DFT results

Task: estimate the r2SCAN + T-matrix and Boltzmann transport result for Fe on Ge's site in zinc-blende GeSi (F-43m) (ordered model, neutral) (remark: this method missed its lab check; the real, disordered material conducts heat much less well).
Answer: defect concentration for a 10% reduction in lattice thermal conductivity at 300 K 1.9e+19 cm⁻³ and defect concentration for a 50% reduction in lattice thermal conductivity at 300 K 2.3e+20 cm⁻³

Task: estimate the transition-state theory on ωB97M-V//r2SCAN+rVV10 result for tricarbonyl(trimethylenemethane)ruthenium adsorbed on a full inhibitor layer of bis(dimethylamino)dimethylsilane (bound by SiMe2(NMe2)2 + H* → SiC4H12N* + C2H7N; 2.0 per nm²), less one molecule per cell, on amorphous TiO2 with 4.1×10¹⁴ OH/cm² (slab cell with a surface area of 1.46 nm²) (remark: not checked against measurements; one patch of a glass that a learned potential made; with estimated vibrations).
Answer: E_a(molecular desorption, 250 °C) in the Arrhenius rate law 0.75 eV, 150 °C rate constant for desorption as the intact molecule, as log10(k/s⁻¹) 8.6, 250 °C rate constant for desorption as the intact molecule, as log10(k/s⁻¹) 10.3 and 350 °C rate constant for desorption as the intact molecule, as log10(k/s⁻¹) 11.5

Q: What does r2SCAN+rVV10 give for the etch step (*Ge)GeCl3 + Cl(g) → *Ge• + GeCl4(g) (Cl• breaking the last Ge-Ge back bond; once the site has reacted with 2 Cl2) on (2×1) Ge(100) with Cl on every dimer atom, one each (A = 1.28 nm² per surface cell) (remark: this method missed its lab check on barriers; includes the strain of a crowded layer; semilocal DFT tends to lower or remove radicals' barriers; without the halogen atom's spin-orbit coupling)?
A: The energy of the TS referenced to the separated reactants is -0.02 eV.

Q: What does rev-vdW-DF2 give for the surface step Co(CH2CHCH2)* + O* → Co* + CH2CHCH2O* on the Co(0001) surface (remark: this method puts whole depositions too far uphill)?
A: The ΔE of reaction with adsorbates at infinite separation is 0.61 eV.

Task: estimate the HSE06 result for an O vacancy near the interface of amorphous HfO2 on amorphous In3GaZn2O8 (3.3 Å into the amorphous HfO2 from interface 1, at a site bonded to 4 Hf) (remark: one site in one model).
Answer: integrated spin density in charge state +2 0.00 μB and d_min(Hf–Hf) across the vacancy, q = +2 3.19 Å

Task: estimate the r2SCAN on r2SCAN+rVV10 geometries result for intact adsorbed Hf(NEtMe)4 on α-cristobalite SiO2(101) with 4.9 single silanols per nm² (coverage 0.61 per nm²) (remark: at best metastable, as a reacted form is lower).
Answer: vacuum-level shift upon adsorption (vs. the adsorbate-free surface) -0.52 eV

Q: What does r2SCAN + Landauer transport give for substitutional Cu on the Ni site at the Σ5(310)[001] symmetric tilt grain boundary of CsCl-type NiAl (3.86 at/nm² of solute) (remark: this method missed its lab check on pure metals' clean boundaries; may not be converged)?
A: The excess specific resistance relative to the clean boundary is 0.024 fΩ m², the RA product is 0.599 fΩ m², the mean electron reflectivity is 37.5 % and the conductance per area from the Landauer formula is 0.6262 ×10¹⁵ S/m².

Q: What does scalar-relativistic r2SCAN give for an isolated neutral Pd–W atom pair (lowest electronic state found, head-on collision, vs. center-of-mass energy) (remark: not checked against measurements; lacks spin-orbit coupling, which matters here)?
A: The classical turning point at 1 eV is 1.846 Å, the classical turning point at 3 eV is 1.766 Å, the classical turning point at 10 eV is 1.612 Å, the classical turning point at 30 eV is 1.415 Å and the classical turning point at 100 eV is 1.175 Å.

Q: What does HSE06 give for a trivalent germanium center back-bonded to three silicon atoms near the SiO2/Si0.75Ge0.25(001) interface (relaxed Si0.75Ge0.25) (0.5 Å into the Si0.75Ge0.25 from interface 2, total charge 0, reaction: Ge• + H2 → Ge-H + H) (remark: one path at one site in one model; this method missed its lab check)?
A: The barrier for the forward reaction is 1.41 eV.

Q: What does ωB97M-V/SMD//B3LYP-D4 give for the first intermediate in the aqueous cleavage of the B-O bond of B(OH)2-OSi(OH)3 (a cluster model of borosilicate glass) by HF with H3O⁺ (3 further explicit waters, etchant at 1 mol/L, its parts already together, associative path; at this point: adduct)?
A: The Wiberg bond index of the B–O bond to the leaving group is 0.75, the IAO atomic charge at the B centre is 0.95 e, the IAO charge on the leaving O is -0.90 e and the Wiberg bond order of the new B–F bond is 0.71.

Task: estimate the r2SCAN on r2SCAN+rVV10 geometries result for a Cl atom (in Cl3Hf; bonded to Hf, and to Rh of the surface; one of 2 alike) of the adsorbed product of the step HfCl4 → HfCl3* + Cl* on Rh(111) (clean surface) (coverage = 1.01/nm2) (remark: the product may have lower forms).
Answer: Bader atomic charge q(Cl) in the electronic ground state -0.56 e, QTAIM charge of Cl in the presence of the core hole, including the hole's charge -0.02 e and Bader electrons gained by the adsorbate upon core-hole creation (overestimates the charge transfer) 0.61

Task: estimate the r2SCAN result for a Ga atom (neighbours O at 1.92, 1.92, 1.97 and 1.99 Å; nearest metal Ga at 2.95 Å; 1.7 Å from the defect) with the most spin in its sphere at an O vacancy (charge +1; the missing O was bonded to 3 Ga; nearest metals Ga at 1.7 Å, Ga at 1.9 Å, Ga at 2.0 Å, Ga at 3.1 Å and Ga at 3.4 Å) in amorphous Ga2O3 (remark: not checked against measurements; a learned potential made the glass; this method's Ga and In couplings were 30 to 70% too small in two measured radicals; the isotropic part lacks core polarization; this form is never the stable one in HSE06).
Answer: ⁶⁹Ga isotropic hyperfine coupling constant 1997 MHz, principal value of A(⁶⁹Ga) with the smallest magnitude 1948 MHz, principal ⁶⁹Ga HFCC (middle in magnitude) 1949 MHz and principal ⁶⁹Ga hyperfine coupling constant of largest magnitude 2095 MHz

Q: What does HSE06 give for a divacancy on the sulfur sublattice within a single atomic plane of free-standing puckered GeS (monolayer) (remark: such values missed their lab check)?
A: The double donor level (+2/+1) above E_v is -0.23 eV, the double donor level (+2/+1) below E_c is 2.68 eV and the defect level ε(+2/+1) with respect to the vacuum level is -5.82 eV.

Task: estimate the ωB97M-V without VV10//ωB97X-D3(BJ) result for gaseous GeMe3(iPr) (name: isopropyltrimethylgermane).
Answer: molecular dipole moment 0.13 D

Q: What does B2GP-PLYP-D3(BJ)//ωB97X-D3(BJ) give for the gas-phase dissociative electron attachment e⁻ + PH2(SMe) → PH(SMe)⁻ + H (remark: not checked against measurements)?
A: The 0 K thermochemical threshold energy is 1.82 eV.

Task: estimate the PBEsol on r2SCAN geometries result for Re on Zr's site at the I2 stacking fault on (0001) in Zr (P63/mmc) (remark: not checked against measurements; a lower structure may be missing; may be too low, as whole planes slid).
Answer: segregation energy at the site closest to the fault plane (negative = bound) -0.041 eV and ΔE_seg (most favorable site near the fault, negative = segregation favored) -0.436 eV

Task: estimate the r2SCAN+rVV10 result for the reaction Si-O + H2O → Si-OH + H-O of one molecule with one Si-O bond in a-SiOC (9 at.% C, H-free, Si42C10O64 supercell) (at the saddle point for breaking a typical 1.61 Å bond between the Si under attack (4 O neighbors) and the leaving O (2 Si neighbors, bond angle 129°)) (remark: the glass is a bond-switching model; the attacked bond doesn't fully break).
Answer: ν_imag (rest of the glass frozen) 785 cm-1, Si–O distance for the scissile bond (attacked to departing atom) 1.87 Å, Si(attacked)–O(molecule) distance 1.80 Å, O(molecule)–H(transferred) distance 1.23 Å and r(leaving O···transferred H) 1.18 Å

Q: What does r2SCAN ΔSCF on r2SCAN+rVV10 geometries give for a surface Ga atom (bonded to 3 N; 0.5 Å below the surface's top heavy atom; one of 3 alike) of GaN(0001), with H on three in four of the top Ga atoms (remark: its lab check passed, but had no case like this; the slab has an unscreened polarization field)?
A: The core-hole screening contribution to the Ga 2p3/2 BE shift relative to the substrate signal is 0.05 eV.

Q: What does LAK on r2SCAN geometries give for an O atom (bonded to 1 In, 1 Ga and 2 Zn; 3.08 Å from the defect) at interstitial H (charge -1; as H on metal; nearest metals Zn at 1.7 Å, Zn at 1.8 Å, Ga at 3.0 Å, Ga at 3.0 Å and Zn at 3.2 Å) in InGaZnO4 in the amorphous phase (remark: such values missed their lab check; a learned potential made the glass; usually not the lowest form at this charge; the sign means little, as η is near 1)?
A: The ¹⁷O quadrupole coupling constant (C_Q) is -2.59 MHz.

Task: estimate the LC-ωPBE result for an N dangling bond (backed by two Si and one Ga) near the interface of Si3N4 on the polar faces of GaN (1.4 Å into the amorphous Si3N4 from interface 1, the Ga face, (0001), of GaN against Si3N4, total charge 0, reaction: N• + H2 → N-H + H) (remark: one path at one site in one model; the dangling bond's spin starts on another atom; not checked against measurements).
Answer: barrier for the forward reaction 0.71 eV, energy of the transition state relative to the final state 0.81 eV and ΔE_rxn -0.11 eV

Q: What does r2SCAN on HSE06 geometries give for a N vacancy defect in BN (F-43m) (net charge +2, spin state S = 1/2, defect symmetry ~Td)?
A: The total net spin on boron atoms is 0.81 electrons and the total net spin on nitrogen atoms is 0.19 electrons.

Q: What does r2SCAN ΔSCF on r2SCAN+rVV10 geometries give for a C atom (bonded to H, N and C; one of 2 alike) of intact adsorbed pyridine on F-covered Si(100)-p(2×1) with all dimers doubly occupied (one F per dimer Si) (coverage = 0.85/nm2) (remark: at best metastable, as a reacted form is lower; less sure, as electrons probably drifted into a level that the hole pulls down)?
A: The C 1s XPS binding energy referred to the vacuum level of the surface before adsorption and calibrated to a single measured peak is 292.14 eV.

Q: What does transition-state theory on r2SCAN+rVV10 give for the reaction O-H* + AlMe2(OiPr) → O-AlMe2* + iPrOH (AlMe2(OiPr) = isopropoxodimethylaluminium) at a full inhibitor layer of aniline (bound by aniline + OH* → C6H6N* + H2O; 4.5 per nm²) on amorphous Al2O3 with 7.2×10¹⁴ OH/cm² (1.11 nm² periodic slab, gas held at 10 Pa) (remark: not checked against measurements; a higher saddle may lie on the way; one patch of a glass that a learned potential made; the slab has a lower form; with estimated vibrations)?
A: The log10 A (s⁻¹), reaction from the adsorbed state, 250 °C is 10.9 and the log10(k/s⁻¹) from the adsorbed state at 250 °C is -16.3.

Q: What does harmonic transition-state theory on optB88-vdW//rev-vdW-DF2 give for the reaction Ir(CH3C(O)CHC(CH2)O)(CO)2* → Ir(CO)2* + CH3C(O)CHC(CH2)O* on Si-terminated IrSi(011) (axes b < a < c) (remark: the same calculation in rev-vdW-DF2 missed its lab check on barriers; a bond is so stretched that an adsorbate may be little more than its pieces)?
A: The base-10 logarithm of the forward reaction rate constant in s⁻¹ at 200 °C is 8.0, the base-10 logarithm of the forward reaction rate constant in s⁻¹ at 300 °C is 8.8 and the base-10 logarithm of the forward reaction rate constant in s⁻¹ at 400 °C is 9.3.